Calculated properties

Mo1 Si2 (I4/mmm), boron interstitial, most stable site, B next to 4 Si and 4 Mo by r²SCAN => shortest B-Si distance 1.99 Å, shortest B-Mo distance 2.48 Å, distance of B from the nearest ideal Si site 1.73 Å